Computed values

ferroelectric t-BaTiO3(001) (P4mm) between (001)-oriented platinum plates with no voltage across them, 21 cation planes thick, ending in BaO, fcc Pt strained to fit the film, abrupt single-domain model / PBEsol on r²SCAN+rVV10 geometries (remark: not checked against measurements) / out-of-plane electric field in the film (negative if it opposes the polarization) 1.0 MV/cm
a shorted capacitor of tetragonal (P4mm) BaTiO3 (001) between RuO2-ended SrRuO3(001) electrodes, 17 cation planes thick, ending in BaO, cubic perovskite SrRuO3 strained to fit the film, abrupt single-domain model, with Pb in place of all the outermost cations at its top interface, polarized away from the top interface / LDA on r²SCAN+rVV10 geometries (remark: not checked against measurements; a band edge is near the Fermi level in r2SCAN+rVV10, so carriers may spill into the film) / out-of-plane electric field in the film (negative if it opposes the polarization) -1.9 MV/cm
MFM capacitor at 0 V (ferroelectric: Pca21 HfO2 (111), both electrodes: Cu (111)), 6 cation layers thick, fcc Cu strained to match the film, abrupt interfaces, single domain, polarization referenced to cubic fluorite / LDA on r²SCAN+rVV10 geometries (remark: not checked against measurements; the electrode is strained by up to 6.2%; an electrode reconstructed) / out-of-plane electric field in the film (negative if it opposes the polarization) -1.1 MV/cm
a shorted capacitor of polar (Pca21) ZrO2 (001) between RhAl(110) electrodes, 8 cation planes thick, CsCl-type RhAl strained to fit the film, abrupt single-domain model, polarization counted from cubic fluorite / LDA on r²SCAN+rVV10 geometries (remark: not checked against measurements) / out-of-plane electric field in the film (negative if it opposes the polarization) 1.1 MV/cm
(0001)-oriented WZ AlN between two shorted SrRuO3(001) electrodes terminated by SrO planes, single-domain ferroelectric 8 cation planes thick, misfit taken up by straining cubic perovskite SrRuO3, abrupt interfaces / TASK on r²SCAN+rVV10 geometries (remark: not checked against measurements; an electrode reconstructed; carriers spilled into the film in r2SCAN+rVV10, so barriers and fields reflect a pinned band edge, not the interface) / out-of-plane electric field in the film (negative if it opposes the polarization) -32.1 MV/cm
a shorted capacitor of wurtzite Al0.67Sc0.33N (0001) between Pt(111) electrodes, 8 cation planes thick, ordered alloy with zigzag chains of the rarer cation, fcc Pt strained to fit the film, abrupt single-domain model, with Si in place of all the outermost cations at its top interface, polarized away from the top interface / LDA on r²SCAN+rVV10 geometries (remark: not checked against measurements) / out-of-plane electric field in the film (negative if it opposes the polarization) 1.9 MV/cm
shorted MIM capacitor with a wurtzite AlN(0001) dielectric and Pt(111) electrodes, 6 cation planes in the film, lattice mismatch taken up by straining the fcc platinum, sharp-interface monodomain model / LDA on r²SCAN+rVV10 geometries (remark: not checked against measurements; the film is so thin that its interfaces distort its middle; an electrode reconstructed) / out-of-plane electric field in the film (negative if it opposes the polarization) -0.2 MV/cm
zero-bias junction of FE Hf0.5Zr0.5O2(001) (Pca2_1) with O-terminated RuO2(100) on both sides, 8 cation planes thick, ordered alloy, rutile RuO2 strained to fit the film, abrupt single-domain model, polarization counted from cubic fluorite / LDA on r²SCAN+rVV10 geometries (remark: not checked against measurements; sensitive to spin; the film became distorted at an interface) / out-of-plane electric field in the film (negative if it opposes the polarization) -8.2 MV/cm
shorted MIM capacitor with a wurtzite Al0.67Sc0.33N(0001) dielectric and Mo(110) electrodes, 8 cation planes thick, ordered alloy with zigzag chains of the rarer cation, bcc Mo strained to fit the film, abrupt single-domain model, with 1 N added for each outermost cation at its top interface, polarized away from the top interface / r²SCAN+rVV10 (remark: not checked against measurements; an electrode reconstructed) / out-of-plane electric field in the film (negative if it opposes the polarization) -4.7 MV/cm
ferroelectric t-PbZr0.5Ti0.5O3(001) (P4mm) between (001)-oriented copper plates with no voltage across them, 17 cation planes thick, ending in (Zr,Ti)O2, ordered alloy, fcc Cu strained to fit the film, abrupt single-domain model / r²SCAN+rVV10 (remark: not checked against measurements) / out-of-plane electric field in the film (negative if it opposes the polarization) -3.2 MV/cm
a shorted capacitor of polar (Pca21) Hf0.5Zr0.5O2 (001) between Rh(001) electrodes, 8 cation planes thick, ordered alloy, fcc Rh strained to fit the film, abrupt single-domain model, polarization counted from cubic fluorite / PBEsol on r²SCAN+rVV10 geometries (remark: not checked against measurements; the electrode is strained by up to 6.2%; an electrode reconstructed) / out-of-plane electric field in the film (negative if it opposes the polarization) 2.1 MV/cm
a shorted capacitor of polar (Pca21) HfO2 (001) between Ta-ended TaN(111) electrodes, 8 cation planes thick, rock-salt TaN strained to fit the film, abrupt single-domain model, polarization counted from cubic fluorite / RPBE on r²SCAN+rVV10 geometries (remark: not checked against measurements; an electrode reconstructed) / out-of-plane electric field in the film (negative if it opposes the polarization) 3.6 MV/cm